First-principles data

When the LaInO3/BaSnO3 heterojunction on a (001) PrScO3 substrate is calculated with a dielectric-dependent hybrid+SOC, the valence band offset ΔEv (positive if lower in the second layer) is 0.858 eV, the theoretical band gap of the first layer is 4.899 eV and the theoretical band gap of the second layer is 3.555 eV. We ran r2SCAN+rVV10 with HSE06 band edges on the cubic ScB12(110)/rhombohedral ZnPtF6(01-12) contact (remark: this method failed a lab check: a barrier's change between two metals on one substrate) and found that its electron Schottky barrier is 1.82 eV and its hole Schottky barrier is 2.44 eV. When the β-Ga2O3(001)/α-FeSi2 interface is calculated with r2SCAN with HSE06 band edges (remark: this method failed its lab check), the electron Schottky barrier is 0.00 eV and the hole Schottky barrier is 4.19 eV. When the Ti3C2Cl2/1L-PdS2 contact is calculated with r2SCAN+rVV10, the Wad (unrelaxed) is 0.260 J/m2, the sheet-to-surface distance is 3.143 angstrom, the contact work function is 4.537 eV and the vacuum level with the sheet relative to that without it is 0.095 eV. When the cubic HfO2(110) (distorted by relaxation)/fcc Au(110) interface is calculated with r2SCAN+rVV10 (remark: it rests on a soft mode; an idealized interface; this method failed its lab check), the static (relaxed-ion) inverse interfacial capacitance is -0.5 m²/F and the added EOT (electronic + ionic response) is -0.2 angstrom. When the tetragonal FePt(101)/trigonal SrMg2As2(10-11) interface is calculated with r2SCAN+rVV10, the shortest interatomic distance across the interface is 2.60 angstrom and the interface dipole is 1.92 eV. When F-43m GaP(110) on I-42d CuGaS2(110) is calculated with r2SCAN+rVV10 with dielectric-dependent hybrid r2SCAN band edges, the valence band offset ΔEv (positive if lower in the substrate) is 0.18 eV. When the InxAl1−xAs (x = 0.8125)/InP heterojunction on a (001) InP substrate is calculated with HSE06+SOC, the conduction band offset ΔEc (positive if lower in the first layer) is 0.201 eV, the valence band offset ΔEv (positive if lower in the second layer) is 0.432 eV, the theoretical band gap of the first layer is 0.751 eV and the theoretical band gap of the second layer is 1.384 eV.